Simulation summary

According to r²SCAN+rVV10, GdAtCl$_{2}$ (C2/m) has an electron density of states mass of 47 m_e, an effective density of conduction states at 300 K of 8.1e+21 per cm³, a distance to the next conduction band of its spin of 0.02 eV, a hole mass of 5.8 m_e, a hole mass within layers of 12 m_e and a hole density of states mass of 7.7 m_e.